Calculated properties

Formula, Case, Functional, Remark, Electronic energy of reaction [eV], "Reaction free energy ΔG(T = 200 °C, p_i = 1 bar for each gas) [eV]", "Reaction free energy ΔG(T = 300 °C, p_i = 1 bar for each gas) [eV]", "Reaction free energy ΔG(T = 400 °C, p_i = 1 bar for each gas) [eV]"
reaction Mo(N(CH3)2)4(g) + 8 N2O(g) → Mo(s) + 8 CO(g) + 12 H2(g) + 10 N2(g), -, optB88-vdW//rev-vdW-DF2, "this method missed its lab check, putting depositions too far uphill", -6.66, -23.86, -26.77, -29.71
reaction Ru(cymene)(tmm)(g) + 14 O2(g) → Ru(s) + 14 CO2(g) + 10 H2(g), "cymene: p-cymene, tmm: trimethylenemethane", RPBE//rev-vdW-DF2, "this method missed its lab check, putting depositions too far uphill", -54.23, -60.53, -61.54, -62.58
the reaction Rh(CH2CHCH2)(CO)2(g) + 3/2 N2H4(g) → Rh(s) + 3 HCN(g) + 2 CO(g) + 4 H2(g), -, rev-vdW-DF2, "this method missed its lab check, putting depositions too far uphill", 4.62, -0.67, -1.54, -2.41
"reaction of Mo(PF₃)₆(g) with 2 SiCl₄(g) and 4 H₂(g) to give MoSi₂(s), 6 PF₃(g) and 8 HCl(g)", -, r²SCAN+rVV10//rev-vdW-DF2, "this method missed its lab check, putting depositions too far uphill", 9.17, 3.24, 2.09, 0.96